First-principles data

| formula | space group | case | functional | calculated lowest direct bandgap [eV] |
|---|---|---|---|---|
| fluorite SrF2 (110) | Fm-3m | d_slab = 6.0 Å | GGA-PBEsol | 5.373 |
| AlCl3 (aluminum chloride) | C2/m | two-dimensional (2D) nanosheet, 1 layer thick | DFT-LDA | 5.394 |